Simulation summary

At the r²SCAN level, orthorhombic Y5ScZn6 (space group Cmmm, No. 65) shows a volume of 22 Å³ per atom.
As measured, (NH4)2Mg3(HPO4)4·8H2O (P-1) has a density of 2.03 g/cm³ (hannayite). According to r²SCAN+rVV10, hannayite ((NH4)2Mg3(HPO4)4·8H2O) has a rigidity modulus of 23.8 GPa, an elastic modulus (E) of 61.8 GPa, a Poisson ratio of 0.30, a density of 2.09 g cm⁻³, a bulk modulus (K) of 50.7 GPa and an AU of 0.52.
At the r²SCAN level, tetragonal Sc4MnRu5 (space group P4/mmm, No. 123) shows a shortest Mn–Ru bond length of 2.63 Å and a shortest Sc–Ru bond length of 2.73 Å.
At the r²SCAN+rVV10 level, monoclinic AcAgCl4 (space group C2/m, No. 12) shows an energy above the hull (EAH) of 89 meV per atom, an E_coh of 4.15 eV/atom, a density of 4.84 g cm⁻³ and a SOC-corrected formation energy of -2.105 eV/atom.
According to r²SCAN, hexagonal TiP (space group P63/mmc, No. 194) has an imaginary part of the interband dielectric function at 3 eV of 14 and an imaginary part of the interband dielectric function at 5 eV of 11.
According to r²SCAN, Ca2PtH4 (space group Pmmn) has an average electron effective mass of 0.66 m0.
According to r²SCAN, hexagonal PmHTe (space group P-6m2, No. 187) has an average Bader charge of Pm of 1.74 e, an average Bader charge of H of -0.62 e and an average Bader charge of Te of -1.12 e.
At the r²SCAN level, SrCa2LaS4 (space group P2/m) shows an elastic stiffness C46 of 14.9 GPa.
At the r²SCAN+U level, rhombohedral CaFe3(CO3)4 (space group R3, No. 146) shows a heat of formation of -1.8 eV/atom.
According to r²SCAN, hexagonal Ca3PdAl3Si2 (space group P-62m, No. 189) has a volume of 20 Å³ per atom.
At the r²SCAN level, tetragonal Nb4MoSn2Si (space group I4/mcm, No. 140) shows a reflectance at 450 nm of 51 %, a reflectance at 550 nm of 57 %, a reflectance at 633 nm of 57 % and a reflectance at 650 nm of 57 %.
At the r²SCAN level, CaRhF6 (space group R-3) shows a shortest Rh–F bond length of 1.91 Å and a shortest Ca–F bond length of 2.26 Å.